Simulation summary

HSE06 predicts that a neutral vacancy on the indium sublattice (VIn) (site 3 of 3) in ordered Sc$_{0.25}$In$_{0.375}$Ga$_{0.375}$N [P3m1] (48-site supercell) has a mean outward shift of the defect site's first shell of neighbours of 0.161 Å and a largest shift of a host atom of 0.202 Å.

PET-OMAD-S (machine-learned potential) predicts that the (110) surface of MgPtPdGe [F-43m] (6.6 Å film) has a surface energy of 0.8 J/m2.